{"formula": "OsOBr2", "sg": "Immm", "xc": "r2SCAN+rVV10", "shortest Os–O distance [Å]": 1.85, "shortest Os–Br distance [Å]": 2.53}
{"formula": "tetragonal Ag2AlAsSe4", "sg": "I-4, No. 82", "xc": "r2SCAN+rVV10", "shortest Al–Se distance [Å]": 2.39, "shortest As–Se distance [Å]": 2.60, "shortest Ag–Se distance [Å]": 2.63}
{"formula": "tetragonal BaSrTcO4", "sg": "I4mm, No. 107", "xc": "r²SCAN", "shortest Tc–O distance [Å]": 1.99, "shortest Ba–O distance [Å]": 2.56, "shortest Sr–O distance [Å]": 2.58}
{"formula": "monoclinic CeV2F8", "sg": "C2/m, No. 12", "xc": "r2SCAN+U", "shortest V–F distance [Å]": 1.94, "shortest Ce–F distance [Å]": 2.30}
{"formula": "Sc2Fe2GeSiB", "sg": "Cm", "xc": "r²SCAN", "shortest Fe–B distance [Å]": 1.83, "shortest Fe–Si distance [Å]": 2.22, "shortest Fe–Ge distance [Å]": 2.29, "shortest Sc–B distance [Å]": 2.50}
{"formula": "monoclinic Ti4NbRu", "sg": "C2/m, No. 12", "xc": "r²SCAN", "shortest Ti–Ru distance [Å]": 2.56, "shortest Ti–Nb distance [Å]": 2.79}
{"formula": "cubic La4MgIn12", "sg": "Im-3m, No. 229", "xc": "r²SCAN", "shortest Mg–In distance [Å]": 2.92, "shortest In–In distance [Å]": 3.10, "shortest La–In distance [Å]": 3.43}
{"formula": "monoclinic Mg6Ga2Al", "sg": "C2/m, No. 12", "xc": "r²SCAN", "shortest Mg–Al distance [Å]": 2.93, "shortest Mg–Ga distance [Å]": 2.96, "shortest Mg–Mg distance [Å]": 2.96}
{"formula": "tetragonal HfZr2Sb2", "sg": "P4/mbm, No. 127", "xc": "r²SCAN", "shortest Zr–Sb distance [Å]": 2.89, "shortest Hf–Sb distance [Å]": 2.94}
{"formula": "orthorhombic MgCoGa4", "sg": "Pmma, No. 51", "xc": "r²SCAN", "shortest Co–Ga distance [Å]": 2.31, "shortest Mg–Co distance [Å]": 2.59}
{"formula": "tetragonal La2Ir4BiSb3", "sg": "P-4m2, No. 115", "xc": "r²SCAN", "shortest Ir–Sb distance [Å]": 2.57, "shortest Ir–Bi distance [Å]": 2.68, "shortest La–Ir distance [Å]": 3.44}
{"formula": "tetragonal Nd5Ga3", "sg": "I4/mcm, No. 140", "xc": "r²SCAN", "shortest Ga–Ga distance [Å]": 2.59, "shortest Nd–Ga distance [Å]": 3.16}
{"formula": "orthorhombic RhIr2Al8", "sg": "Immm, No. 71", "xc": "r²SCAN", "shortest Ir–Al distance [Å]": 2.58, "shortest Rh–Al distance [Å]": 2.61}
{"formula": "PrAg2Ge2", "sg": "I4/mmm", "xc": "r²SCAN", "shortest Ge–Ge distance [Å]": 2.44, "shortest Ag–Ge distance [Å]": 2.65, "shortest Pr–Ge distance [Å]": 3.28}
{"formula": "Pt7Zn3", "sg": "C2/m", "xc": "r²SCAN", "shortest Pt–Zn distance [Å]": 2.67, "shortest Pt–Pt distance [Å]": 2.72}
{"formula": "Cs2Pm2PaSe6", "sg": "C2/m", "xc": "r2SCAN+rVV10", "shortest Pa–Se distance [Å]": 2.87, "shortest Pm–Se distance [Å]": 2.94, "shortest Cs–Se distance [Å]": 3.61}
{"formula": "C4H9NO3", "sg": "P212121", "xc": "r2SCAN+rVV10", "shortest H–O distance [Å]": 0.98, "shortest H–N distance [Å]": 1.04, "shortest C–H distance [Å]": 1.09, "shortest C–O distance [Å]": 1.26}
{"formula": "orthorhombic Sr2NiPtIn4", "sg": "Amm2, No. 38", "xc": "r²SCAN", "shortest Ni–In distance [Å]": 2.67, "shortest Pt–In distance [Å]": 2.79, "shortest Sr–Ni distance [Å]": 3.05, "shortest Sr–Pt distance [Å]": 3.09}
{"formula": "monoclinic In3SnS6", "sg": "P2_1/m, No. 11", "xc": "r2SCAN+rVV10", "shortest In–S distance [Å]": 2.50, "shortest Sn–S distance [Å]": 2.63}
{"formula": "rhombohedral Ba2IrGa", "sg": "R3m, No. 160", "xc": "r2SCAN+rVV10", "shortest Ir–Ga distance [Å]": 2.53, "shortest Ba–Ga distance [Å]": 3.33, "shortest Ba–Ir distance [Å]": 3.33}
{"formula": "Ti2RhAu", "sg": "P4/mmm", "xc": "r²SCAN", "shortest Ti–Au distance [Å]": 2.79, "shortest Ti–Rh distance [Å]": 2.79}
{"formula": "trigonal RbCaYCl6", "sg": "P-31c, No. 163", "xc": "r2SCAN+rVV10", "shortest Y–Cl distance [Å]": 2.64, "shortest Ca–Cl distance [Å]": 2.73, "shortest Rb–Cl distance [Å]": 3.24}
{"formula": "Hf8Zn2C3N3", "sg": "P-3m1", "xc": "r²SCAN", "shortest Hf–C distance [Å]": 2.21, "shortest Hf–N distance [Å]": 2.25, "shortest Hf–Zn distance [Å]": 2.90}
{"formula": "monoclinic CaLaBr4", "sg": "C2/c, No. 15", "xc": "r2SCAN+rVV10", "shortest Ca–Br distance [Å]": 2.98, "shortest La–Br distance [Å]": 3.07}